According to PBEsol, Zr2Ti2NbN5 [Immm, no. 71] (external pressure of 4 GPa) has a longest distance from Ti to its first shell of neighbours of 2.194 Å and a change in volume of -1.347 %.
According to PBEsol, HfTiSi2 [Pmc21, no. 26] (ε_[010] = -1%, uniaxial) has a longest distance from Ti to its first shell of neighbours of 2.786 Å and a mean transverse strain of 0.240 %.
According to PBEsol, Ti2Pd3 [Cmcm, no. 63] has a longest distance from Ti to its first shell of neighbours of 3.099 Å.
At the PBEsol level, Ba3ZrTi2O9 [Pmm2, no. 25] (ε_[010] = -1.6%, uniaxial) shows a longest distance from Ti to its first shell of neighbours of 2.040 Å and a mean transverse strain of 0.519 %.
According to PBEsol, Hf2Ti3N5 [C2/m, no. 12] (ε_biax = -2.4% in the (001) plane) has a longest distance from Ti to its first shell of neighbours of 2.179 Å and a strain normal to the (001) plane of 1.547 %.
According to PBEsol, SrPbTi2O6 [I4mm, no. 107] (ε_[001] = -2.25%, uniaxial) (remark: doubtful) has a longest distance from Ti to its first shell of neighbours of 2.059 Å.
At the r²SCAN level, Hf2ZrTi2N5 [Imm2, no. 44] (ε_biax = -0.8% in the (100) plane) shows a longest distance from Ti to its first shell of neighbours of 2.217 Å and a strain normal to the (100) plane of 0.503 %.
At the r²SCAN level, TiVSi4 [P2/c, no. 13] (ε_[100] = -2%, uniaxial) shows a longest distance from Ti to its first shell of neighbours of 2.721 Å and a mean transverse strain of 0.515 %.
According to r²SCAN, Zr2TiPtSi4 [Pm, no. 6] (ε_biax = -1% in the (001) plane) has a longest distance from Ti to its first shell of neighbours of 3.267 Å and a strain normal to the (001) plane of 1.232 %.
At the PBE level, HfTi2Ta3N6 [Pmm2, no. 25] (ε_[001] = -0.75%, uniaxial) shows a longest distance from Ti to its first shell of neighbours of 2.256 Å and a mean transverse strain of 0.241 %.
At the LDA level, ZrTiPb2 [Pmma, no. 51] shows a longest distance from Ti to its first shell of neighbours of 3.306 Å.
At the PBEsol level, Ti3VO8 [Cmmm, no. 65] (ε_biax = -1.2% in the (100) plane) shows a longest distance from Ti to its first shell of neighbours of 1.965 Å and a strain normal to the (100) plane of 0.457 %.
At the PBEsol level, HfTi2NbN4 [P2/m, no. 10] (external pressure of 16 GPa) shows a longest distance from Ti to its first shell of neighbours of 2.093 Å and a change in volume of -4.711 %.
At the PBEsol level, Hf2ZrTiO8 [Pm, no. 6] (ε_[010] = +0.8%, uniaxial) shows a longest distance from Ti to its first shell of neighbours of 2.306 Å and a mean transverse strain of -0.195 %.
At the PBEsol level, TiO2-II [Pbcn] (+1% biaxial strain in the (010) plane) shows a longest distance from Ti to its first shell of neighbours of 2.081 Å and a strain normal to the (010) plane of -0.996 %.
At the PBE level, Ti2HfCN2 [Immm, no. 71] (external pressure of 8 GPa) shows a longest distance from Ti to its first shell of neighbours of 2.195 Å and a change in volume of -2.891 %.